Calculated properties

r²SCAN predicts that a (0001)-oriented surface of hexagonal HfTiPbN (P-6m2, no. 187) has a work function φ of 4.72 eV.

r²SCAN gives a (130)-oriented surface of orthorhombic HfW<sub>2</sub>B<sub>3</sub> (Cmcm, no. 63) a work function φ of 4.37 eV.

r²SCAN+D4 predicts that the (10-11) surface of CuTe (R-3m) has a work function φ of 4.92 eV.

r²SCAN predicts that a (201)-oriented surface of monoclinic LaGa<sub>6</sub> (C2/m, no. 12) has a work function φ of 3.98 eV.

r²SCAN gives a (210)-oriented surface of cubic Ru<sub>2</sub>ZrAl (Fm-3m, no. 225) a work function φ of 3.96 eV.

r²SCAN+rVV10 gives a (100)-oriented surface of β-RhBi<sub>2</sub> a work function φ of 3.86 eV.

r²SCAN gives the (104) surface of NiPd3 (P4/nmm) a work function φ of 5.05 eV.

r²SCAN predicts that a (0001)-oriented surface of rhombohedral La<sub>2</sub>Cu<sub>2</sub>Te (R-3m, no. 166) has a work function φ of 4.46 eV.

r²SCAN predicts that the (102) surface of MnCo2 (I4/mmm) has a work function φ of 4.26 eV.

r²SCAN gives the (310) surface of LiZnTi4O8 (F-43m) a work function φ of 3.11 eV.

r²SCAN gives the (10-11) surface of Ta2Ru4SnGe (P-3m1) a work function φ of 4.35 eV.

r²SCAN predicts that a (20-1)-oriented surface of monoclinic Pd<sub>3</sub>Bi<sub>4</sub> (C2/m, no. 12) has a work function φ of 4.06 eV.

r²SCAN predicts that a (10-12)-oriented surface of hexagonal LaNi<sub>2</sub> (P6<sub>3</sub>/mmc, no. 194) (without spin polarization) has a work function φ of 2.51 eV.

r²SCAN gives a (001)-oriented surface of orthorhombic MgHf<sub>2</sub>N<sub>3</sub> (Immm, no. 71) a work function φ of 1.86 eV.

r²SCAN+rVV10 gives a (211)-oriented surface of tetragonal Zr<sub>15</sub>Ag<sub>2</sub>Hg<sub>2</sub>Sb (P4<sub>2</sub>/m, no. 84) a work function φ of 3.61 eV.

r²SCAN+rVV10 predicts that a (103)-oriented surface of beta-MoGe<sub>2</sub> has a work function φ of 4.55 eV.